DFT results

transition-state theory on PBEsol with r2SCAN+rVV10's prefactor gives a single Cr adatom on bare GaN(10-10) (remark: the same calculation in r2SCAN+rVV10 missed its lab check on barriers; the adatom is metastable, as it's lower once it enters or rearranges the surface; assumes that the spin changes freely along the path) a site-to-site jump frequency per path along the second-easiest direction at 25 °C of 7e-11 s⁻¹, a site-to-site jump frequency per path along the second-easiest direction at 100 °C of 3.1e-06 s⁻¹, a site-to-site jump frequency per path along the second-easiest direction at 250 °C of 0.60 s⁻¹ and a site-to-site jump frequency per path along the second-easiest direction at 400 °C of 510 s⁻¹.

transition-state theory on r2SCAN+rVV10 with PBEsol's prefactor gives a single Sn atom adsorbed on Rh(110) (remark: this method missed its lab check on barriers; the slab's magnetism may be an artefact) a site-to-site jump frequency per path along the second-easiest direction at 25 °C of 3.1e-10 s⁻¹, a site-to-site jump frequency per path along the second-easiest direction at 100 °C of 7.6e-06 s⁻¹, a site-to-site jump frequency per path along the second-easiest direction at 250 °C of 0.76 s⁻¹ and a site-to-site jump frequency per path along the second-easiest direction at 400 °C of 450 s⁻¹.

transition-state theory on r2SCAN+rVV10 gives a single Pt atom adsorbed on Mo(211) (remark: this method missed its lab check on barriers; the slab's magnetism may be an artefact) a site-to-site jump frequency per path along the second-easiest direction at 25 °C of 3.1e-09 s⁻¹, a site-to-site jump frequency per path along the second-easiest direction at 100 °C of 4.2e-05 s⁻¹, a site-to-site jump frequency per path along the second-easiest direction at 250 °C of 2.2 s⁻¹ and a site-to-site jump frequency per path along the second-easiest direction at 400 °C of 910 s⁻¹.

transition-state theory on RPBE with r2SCAN+rVV10's prefactor gives an isolated Zn adatom on the clean (010) surface of NiSi (space group Pnma, shortest axis b) (remark: the same calculation in r2SCAN+rVV10 missed its lab check on barriers; probably depends on the cell's size; the thin slab distorts; the surface is metastable, as it has a lower form) a site-to-site jump frequency per path along the second-easiest direction at 25 °C of 0.017 s⁻¹, a site-to-site jump frequency per path along the second-easiest direction at 100 °C of 13 s⁻¹, a site-to-site jump frequency per path along the second-easiest direction at 250 °C of 25000 s⁻¹ and a site-to-site jump frequency per path along the second-easiest direction at 400 °C of 1.6e+06 s⁻¹.